Al$_{2}$Co$_{3}$Ge$_{4}$(0001) surface (P-3m1, no. 164), slab: large
functional: learned potential, on a structure that it relaxed and DFT didn't
ML-potential ΔE$_{ads}$(HCOO) on the ML-relaxed, not DFT-relaxed, structure: -0.76 eV